Calculated properties

According to DFT (PBEsol), Si-for-Hf substitution in a monoclinic HfO₂(001) stack with TiN(111) electrodes on both sides (2.4 Å from the outer electrode plane, interface 1, nearest neighbours 6 O, 6.3×10¹³ per cm²) (remark: one site in one model; the defect moves or rebonds away from this site; another form of the defect shifts it differently; the oxide holds a little charge at the Fermi level; only its sign was checked against measurements) has an electron Schottky barrier shift (positive if the effective work function rises) of 0.19 eV.